Simulation summary

r2SCAN gives the (210) surface of MnPt (Pnma) an electron work function of 4.62 eV. r2SCAN predicts that the (111) surface plane of A15 Mo3Pt (Pm-3n, No. 223) has an electron work function of 4.32 eV. r2SCAN predicts that the (30-32) surface of Ni3Pt3GeSi2 (P-62m) (no spin) has an electron work function of 4.88 eV. r2SCAN predicts that the (0001) surface plane of rhombohedral NiGaSn (R-3m, No. 166) (NSP calculation) has an electron work function of 4.47 eV. r2SCAN predicts that the (211) surface plane of tetragonal Ti2TcFe (P4/mmm, No. 123) has an electron work function of 3.82 eV. r2SCAN predicts that the (103) surface plane of orthorhombic Sc3GeSe2 (Immm, No. 71) has an electron work function of 3.39 eV. r2SCAN predicts that the (100) surface of Bi3Ir3O11 (Pn-3) has an electron work function of 4.57 eV. r2SCAN gives the (112) surface plane of orthorhombic ZrRhAs (Pnma, No. 62) an electron work function of 4.20 eV. r2SCAN predicts that the (100) surface plane of tetragonal Sc2ZrS4 (I4/mmm, No. 139) has an electron work function of 3.60 eV. r2SCAN predicts that the (20-25) surface plane of rhombohedral Tm2Rh3Ge (R-3m, No. 166) has an electron work function of 3.71 eV. r2SCAN predicts that the (001) surface plane of tetragonal ordered Zr0.2Ti0.8N (I4/m, No. 87) has an electron work function of 2.57 eV. LDA predicts that the (001) surface plane of tetragonal BaThSbS (P4/nmm, No. 129) has an electron work function of 1.67 eV. r2SCAN gives the (0001) surface plane of hexagonal ScTaN2 (P6_3/mmc, No. 194) an electron work function of 3.47 eV. r2SCAN predicts that the (11-20) surface plane of hexagonal YTh2 (P6/mmm, No. 191) has an electron work function of 3.59 eV. r2SCAN predicts that the (111) surface plane of CsCl-type NiGa (NSP calculation) has an electron work function of 4.64 eV. r2SCAN predicts that the (101) surface plane of monoclinic MnCoGe2 (P2_1, No. 4) has an electron work function of 4.72 eV. r2SCAN gives the (201) surface plane of orthorhombic TaPt3 (Pmmn, No. 59) an electron work function of 5.10 eV. r2SCAN gives the (301) surface plane of tetragonal Fe3B2 (P4/mbm, No. 127) an electron work function of 4.78 eV. r2SCAN predicts that the (001) surface plane of triclinic Ni7PdSi8 (P-1, No. 2) (NSP calculation) has an electron work function of 4.79 eV. r2SCAN predicts that the (100) surface of Ir6BeGa4Al (P21) has an electron work function of 4.83 eV. PBEsol predicts that the (111) surface of V3Ni2Si (Fd-3m) (no spin) has an electron work function of 4.90 eV. r²SCAN+rVV10 predicts that the (31-2) surface plane of monoclinic LiRh4In5 (C2/m, No. 12) has an electron work function of 4.53 eV. r²SCAN+rVV10 predicts that the (0001) surface plane of rhombohedral Nb2PdS4 (R-3m, No. 166) has an electron work function of 5.97 eV. r2SCAN gives the (130) surface plane of orthorhombic Th2Tc3CoSi4 (Ccce, No. 68) (NSP calculation) an electron work function of 3.97 eV.